According to r2SCAN+rVV10, GaInAg2Te4 in I-4 has an elastic stiffness C11 of 60.2 GPa, an elastic stiffness C12 of 40.0 GPa, an elastic stiffness C13 of 40.9 GPa, an elastic stiffness C33 of 57.8 GPa, an elastic stiffness C44 of 21.1 GPa and an elastic stiffness C66 of 21.5 GPa.
At the r2SCAN level, Pt5CoNb2 in Amm2 shows an elastic stiffness C44 of 111 GPa, an elastic stiffness C55 of 80.3 GPa and an elastic stiffness C66 of 87.5 GPa.
At the r2SCAN level, PdPt2Cu in P4/mmm shows an elastic stiffness C11 of 351 GPa, an elastic stiffness C12 of 135 GPa, an elastic stiffness C13 of 190 GPa, an elastic stiffness C33 of 259 GPa, an elastic stiffness C44 of 76.3 GPa and an elastic stiffness C66 of 28.3 GPa.
At the r2SCAN level, AlBa3 in Cmcm shows an elastic stiffness C44 of 5.9 GPa, an elastic stiffness C55 of 7.9 GPa and an elastic stiffness C66 of 10.9 GPa.
According to r2SCAN, RuLaGe2Si in I4mm has an elastic stiffness C11 of 191 GPa, an elastic stiffness C12 of 57.4 GPa, an elastic stiffness C13 of 73.1 GPa, an elastic stiffness C33 of 180 GPa, an elastic stiffness C44 of 55.7 GPa and an elastic stiffness C66 of 53.7 GPa.
At the r2SCAN level, GaInAgZr in Pmmm shows an elastic stiffness C44 of 60.8 GPa, an elastic stiffness C55 of 55.9 GPa and an elastic stiffness C66 of 67.1 GPa.
At the r2SCAN+rVV10 level, SrB2Se4 in R-3 shows an elastic stiffness C15 of 1.7 GPa.
According to r2SCAN, SnInCa2 in P2_1/m has an elastic stiffness C44 of 33.7 GPa, an elastic stiffness C55 of 20.3 GPa, an elastic stiffness C66 of 31.0 GPa, an elastic stiffness C15 of -10.6 GPa, an elastic stiffness C25 of 0.5 GPa and an elastic stiffness C35 of 2.5 GPa.